DFT results

* α-germanium(II) selenide (space group #62), -3% uniaxial strain along [001]: LDA E_strain 1.538 meV/atom, uniaxial stress (+ tensile, − compressive) -0.727 GPa
* theta-aluminum(III) oxide, +2% biaxial strain in the (001) plane: PET-MAD-S 1.6 (machine-learned potential) E_strain 9.405 meV/atom, average in-plane stress (σ_xx + σ_yy)/2 (tensile > 0) 7.922 GPa
* GaO2Rb (space group #227), +1% biaxial strain in the (001) plane: LDA E_strain 0.412 meV/atom, average in-plane stress (σ_xx + σ_yy)/2 (tensile > 0) 0.374 GPa
* ordered Ta0.75Nb0.25NO (space group #8), -3% biaxial strain in the (100) plane: PBE E_strain 25.55 meV/atom, average in-plane stress (σ_xx + σ_yy)/2 (tensile > 0) -9.714 GPa
* As2Cu3K3 (space group #166), -1.5% biaxial strain in the (0001) plane: SevenNet-0 (machine-learned potential) E_strain 1.248 meV/atom, average in-plane stress (σ_xx + σ_yy)/2 (tensile > 0) -0.538 GPa
* Ni7PdSi8 (space group #6), +1% biaxial strain in the (010) plane, other dimensions held: MACE-MPA-0 (machine-learned potential) E_strain 2.763 meV/atom, average in-plane stress (σ_xx + σ_yy)/2 (tensile > 0) 3.458 GPa
* N4Sc3Ti (space group #221), +0.75% biaxial strain in the (110) plane: PET-OMAD-S (machine-learned potential) E_strain 2.027 meV/atom, average in-plane stress (σ_xx + σ_yy)/2 (tensile > 0) 4.004 GPa
* Co5Cu3 (space group #187), +2.4% biaxial strain in the (0001) plane: EAM (force field) E_strain 11.58 meV/atom, average in-plane stress (σ_xx + σ_yy)/2 (tensile > 0) 6.250 GPa
* Sn2CGe (space group R3m), -1% biaxial strain in the (10-10) plane: SevenNet-0 (machine-learned potential) E_strain 1.169 meV/atom, average in-plane stress (σ_xx + σ_yy)/2 (tensile > 0) -0.876 GPa
* AlGa5Sb6 (space group #156), +0.75% biaxial strain in the (11-20) plane: PBEsol E_strain 1.024 meV/atom, average in-plane stress (σ_xx + σ_yy)/2 (tensile > 0) 0.764 GPa
* AlC2MoTi2 (space group #186), -3% biaxial strain in the (11-20) plane: PET-OMat-S (machine-learned potential) E_strain 29.13 meV/atom, average in-plane stress (σ_xx + σ_yy)/2 (tensile > 0) -12.94 GPa
* FeCoPdNi (space group Pmmm), +1.2% shear strain between [001] and [100]: EAM (force field) E_strain 0.462 meV/atom, shear stress 1.001 GPa